Calculated properties

Task: estimate the ωB97M-V/SMD//B3LYP-D4 result for H3PO4-promoted Si–N hydrolysis of the silicon nitride model cluster Si(NH2)3-NHSiH3 in water (3 further explicit waters, etchant at 1 mol/L, associative path) (remark: this method missed its lab check).
Answer: free energy of the pre-reaction complex with respect to the isolated reactants at 25 °C -12.7 kJ mol⁻¹, Gibbs free energy at 25 °C of adduct intermediate Int1 referenced to the infinitely separated reactants -14.4 kJ mol⁻¹, TS2 free energy vs. free reactants (2 H transfers, 25 °C) -7.3 kJ mol⁻¹, Gibbs free energy of the second intermediate (adduct) relative to the separated reactants at 25 °C -62.9 kJ mol⁻¹ and ΔG(INT3, adduct) vs. separated reactants at 25 °C -37.9 kJ mol⁻¹

Task: estimate the PBE0-D3(BJ)/SMD//B3LYP-D4 result for Zn-O bond cleavage in Zn(OH)(H2O)2-OSn(OH)3 (a cluster model for In, Ga, Zn or Sn oxides such as IGZO or ITO) by aqueous HCl (3 further explicit waters, etchant at 1 mol/L, its parts already together, a path on which the metal first binds the new group) (remark: this method missed its lab check; includes the metal's uptake of water; the metal may hold too few waters; forms with a further bridge, which can be much lower, were left out).
Answer: free energy of the pre-reaction complex with respect to the isolated reactants at 25 °C -122.5 kJ mol⁻¹, G_rel of the 1st TS (forming Zn–Cl bond, 25 °C, zero at separated reactants) -118.1 kJ mol⁻¹, ΔG(INT) relative to isolated reactants (bond unbroken, new metal-bound group other than H₂O, T = 25 °C) -143.7 kJ mol⁻¹ and ΔG‡(TS2) with respect to the separated reactants for Zn–O bond scission at 25 °C -114.8 kJ mol⁻¹

Task: estimate the r2SCAN-D4/SMD//B3LYP-D4 result for OH⁻-induced Ge–Ge cleavage of Ge(GeH3)(OH)2-GeH3 in water (cluster model for Ge) (no further explicit waters, etchant at 1 mol/L, associative path) (remark: this method missed its lab check; with so few waters the separated reactants lie too high, so the etchant seems too reactive).
Answer: free energy of the pre-reaction complex with respect to the isolated reactants at 25 °C -37.1 kJ mol⁻¹, ΔG‡(TS1) vs. separated reactants (Ge–O formation + H transfer, 25 °C) -0.3 kJ mol⁻¹, Gibbs free energy at 25 °C of adduct intermediate Int1 referenced to the infinitely separated reactants -24.0 kJ mol⁻¹, free energy of the Ge–Ge cleavage transition state TS2 at 25 °C relative to the reactants at infinite separation -9.5 kJ mol⁻¹, Gibbs free energy of the second intermediate (bond cleaved, new group on the central atom) relative to the separated reactants at 25 °C -16.3 kJ mol⁻¹ and relative Gibbs energy of the third transition state (hydrogen transfer, 25 °C, separated reactants = 0) 5.6 kJ mol⁻¹

Task: estimate the r2SCAN-D4/SMD//B3LYP-D4 result for Si–O bond cleavage in Si(OH)3-OH via acid hydrolysis with H3O⁺ in water (4 further explicit waters, etchant at 1 mol/L, associative path) (remark: this method missed its lab check; probably too high, as the hydronium must stay beside the bond).
Answer: free energy of the pre-reaction complex with respect to the isolated reactants at 25 °C 20.9 kJ mol⁻¹, relative Gibbs energy of the intermediate adduct (25 °C, separated reactants taken as zero) 58.7 kJ mol⁻¹, ΔG(separated reactants → TS2) for Si–O bond cleavage with 2 transfers of H at 25 °C 60.4 kJ mol⁻¹ and product-complex free energy at 25 °C, referenced to the free reactants 13.2 kJ mol⁻¹

Q: What does LC-ωPBE-D3(BJ)/SMD//B3LYP-D4 give for Si–Ge bond oxidation in Si(GeH3)3-GeH3 (SiGe cluster model) by aqueous H2SO5 (3 further explicit waters, etchant at 1 mol/L, its parts already together, one-step oxidation) (remark: this method missed its lab check)?
A: The free energy of the pre-reaction complex with respect to the isolated reactants at 25 °C is 30.9 kJ mol⁻¹, the ΔG‡ (separated-reactant reference), Si-O and Ge-O formation with Si-Ge and O-O rupture and 2 H transfers, 25 °C is 160.4 kJ mol⁻¹ and the product-complex free energy at 25 °C, referenced to the free reactants is -393.1 kJ mol⁻¹.

Task: estimate the PBE0-D3(BJ)/SMD//B3LYP-D4 result for Hf-O bond breaking by acid hydrolysis (H3O⁺, aqueous) in the Hf(OH)F2-OHf(OH)3 cluster model of HfO2 (3 further explicit waters, etchant at 1 mol/L, hydrolysis) (remark: this method missed its lab check; includes the metal's uptake of water; the metal may hold too few waters; forms with a further bridge, which can be much lower, were left out).
Answer: free energy of the pre-reaction complex with respect to the isolated reactants at 25 °C -116.3 kJ mol⁻¹, free energy barrier to Hf–O bond breaking measured from the isolated reactants at 25 °C -53.5 kJ mol⁻¹ and product-complex free energy at 25 °C, referenced to the free reactants -84.6 kJ mol⁻¹

Q: What does r2SCAN-D4/SMD//B3LYP-D4 give for aqueous-phase Si–N bond scission by F⁻/NH4⁺ in the SiN_x model cluster Si(NH2)F2-NHSiH3 (3 further explicit waters, etchant at 1 mol/L, its parts already together, associative path) (remark: this method missed its lab check)?
A: The free energy of the pre-reaction complex with respect to the isolated reactants at 25 °C is 19.0 kJ mol⁻¹, the Gibbs free energy at 25 °C of adduct intermediate Int1 referenced to the infinitely separated reactants is -12.3 kJ mol⁻¹, the G_rel of the 2nd TS (H transfer, 25 °C, reference: reactants at infinite separation) is -4.9 kJ mol⁻¹, the Gibbs free energy of the second intermediate (adduct) relative to the separated reactants at 25 °C is -17.0 kJ mol⁻¹, the free energy of the third transition state (Si–O bond forming, hydrogen transfer) with respect to the isolated reactants at 25 °C is 11.5 kJ mol⁻¹ and the ΔG(INT3, adduct) vs. separated reactants at 25 °C is -34.3 kJ mol⁻¹.

Task: estimate the PBE0-D3(BJ)/SMD//B3LYP-D4 result for the cleavage of the Si–O bond by H3PO4 in water for the Si(OSiH3)(OH)2-OSiH3 cluster model of SiO2 (6 further explicit waters, etchant at 1 mol/L, associative path) (remark: this method missed its lab check).
Answer: free energy of the pre-reaction complex with respect to the isolated reactants at 25 °C 19.1 kJ mol⁻¹, G_rel of the 1st TS (forming Si–O bond, 25 °C, zero at separated reactants) 68.8 kJ mol⁻¹, Gibbs free energy at 25 °C of adduct intermediate Int1 referenced to the infinitely separated reactants 58.4 kJ mol⁻¹, G_rel of the 2nd TS (H transfer, 25 °C, reference: reactants at infinite separation) 71.0 kJ mol⁻¹, Gibbs free energy of the second intermediate (adduct) relative to the separated reactants at 25 °C 64.1 kJ mol⁻¹ and ΔG‡ for Si-O bond cleavage via TS3 measured from the separated reactants at 25 °C 69.6 kJ mol⁻¹